We ran r2SCAN's bands fitted to HSE06's (with spin-orbit coupling) on PdGa2Te4 (space group I4/m) (temperature: 600, bands: hse06, carriers: electrons, doping: 19) and found that its HSE06 band gap of the underlying bands, including spin–orbit coupling is 0.96 eV.

When Bi₂Nb₃Te₅ (space group I4̄3m) (temperature: 600, bands: hse06, carriers: holes, doping: 19) is calculated with r2SCAN's bands fitted to HSE06's (with spin-orbit coupling), the HSE06 band gap of the underlying bands, including spin–orbit coupling is 0.83 eV.